Compound  System  Functional  Remark  Result
HCOOH adsorbed on Mo(110) already carrying 2.9 (CH3)3CN adsorbates per square nanometre  1.75 nm² surface supercell  rev-vdW-DF2  -  net charge of the adsorbed species by Bader analysis -1.05 e; work function change upon adsorption, ΔΦ -0.10 eV; highest-frequency harmonic mode of the adsorbate 3464 1/cm
Co(acac)2 adsorbed on Co/Si-terminated CoSi(100) precovered with 1.9 acac per nm²  1.56 nm² cell, acac: acetylacetonate  rev-vdW-DF2  -  net charge of the adsorbed species by Bader analysis -0.03 e; work function change upon adsorption, ΔΦ -0.05 eV; highest-frequency harmonic mode of the adsorbate 3108 1/cm
CO at the mono-H-terminated Ge(110) surface, one H per topmost Ge  0.74 intact molecules per nm²  r2SCAN+rVV10  -  net charge of the adsorbed species by Bader partitioning -0.01 e; adsorption-induced vacuum level shift -0.01 eV
CH3CH(CH3)OH on Cl-precovered Ir(111) (7.8 Cl/nm²)  1.03 nm² surface supercell  rev-vdW-DF2  the layer rearranges into a higher form than its reference, and a lower one may exist; the search may have missed a lower arrangement of the layer  net charge of the adsorbed species by Bader analysis 0.12 e; work function change upon adsorption, ΔΦ -0.76 eV; highest-frequency harmonic mode of the adsorbate 3083 1/cm
(CH3)2NNH2 adsorbed on Ru(0001) already carrying 9.8 NH adsorbates per square nanometre  1.02 nm² surface supercell  rev-vdW-DF2  -  net charge of the adsorbed species by Bader analysis -0.01 e; work function change upon adsorption, ΔΦ -0.08 eV; highest-frequency harmonic mode of the adsorbate 3256 1/cm
CH2CH(CH2)NH2 adspecies on the Al termination of NiAl(100)  -  rev-vdW-DF2  -  net charge of the adsorbed species by Bader analysis -1.54 e; Δφ on adsorption at 1.0 nm² per adsorbate -0.60 eV; highest-frequency harmonic mode of the adsorbate 3336 1/cm
CHOH(ad) on a Rh(211) slab preloaded with 1.7 acac ligands per nm²  1.78 nm² cell, acac: acetylacetonate  rev-vdW-DF2  -  net charge of the adsorbed species by Bader analysis -0.11 e; work function change upon adsorption, ΔΦ 0.02 eV; highest-frequency harmonic mode of the adsorbate 3188 1/cm
clean GaN(10-10) with adsorbed TaCl5  1.01 intact molecules per nm²  r2SCAN+rVV10  partly dissociated, with a bond stretched by over 18%  net charge of the adsorbed species by Bader partitioning -0.31 e; adsorption-induced vacuum level shift 0.80 eV
SiH2Cl2 on an initially clean, non-crystalline Al2O3 surface  0.90 intact molecules per nm²  r2SCAN+rVV10  one small patch, and a learned potential made the glass; at best metastable, as a reacted form is lower in r2SCAN+rVV10  net charge of the adsorbed species by Bader partitioning 0.00 e; adsorption-induced vacuum level shift -0.44 eV
SiH2I2_ad on the NiSi(111) facet terminated by both Ni and Si and already bearing PF3 at a surface density of 2.6 nm⁻²  1.16 nm² surface supercell  rev-vdW-DF2  it may split as it lands  net charge of the adsorbed species by Bader analysis 0.12 e; work function change upon adsorption, ΔΦ -0.45 eV; highest-frequency harmonic mode of the adsorbate 2214 1/cm
EtOH adsorbed on bare TiC(100)  coverage 0.82 per nm², intact  r2SCAN+rVV10  -  net charge of the adsorbed species by Bader partitioning -0.01 e; adsorption-induced work function change -0.63 eV
aniline/GaSb(110) (clean surface)  0.63 intact molecules per nm²  r2SCAN+rVV10  -  net charge of the adsorbed species by Bader partitioning 0.06 e; adsorption-induced vacuum level shift -0.52 eV
SiH4 adsorbed on Si-terminated CoSi2(111) precovered with 9.9 Cl per nm²  1.12 nm² cell  rev-vdW-DF2  the surface itself rearranges; the layer has a lower arrangement that the search missed; may include a further rebuilding of the surface  net charge of the adsorbed species by Bader analysis 0.01 e; work function change upon adsorption, ΔΦ 0.00 eV; highest-frequency harmonic mode of the adsorbate 2181 1/cm
atomic I on Al-terminated RuAl(100) with 5.6 I per nm² preadsorbed  1.07 nm² surface supercell  rev-vdW-DF2  -  net charge of the adsorbed species by Bader analysis -0.67 e; work function change upon adsorption, ΔΦ 0.23 eV; highest-frequency harmonic mode of the adsorbate 117 1/cm
Mo(CO)6 adsorbed on Si-terminated tetragonal MoSi2(112) precovered with 4.8 I per nm²  1.65 nm² cell  rev-vdW-DF2  -  net charge of the adsorbed species by Bader analysis -0.08 e; work function change upon adsorption, ΔΦ -0.14 eV; highest-frequency harmonic mode of the adsorbate 2098 1/cm
C2H6 adsorbed on hydroxylated bixbyite In2O3(111), with 3.4 bridging OH per nm²  coverage 0.56 per nm², intact  r2SCAN+rVV10  -  net charge of the adsorbed species by Bader partitioning -0.01 e; adsorption-induced vacuum level shift -0.07 eV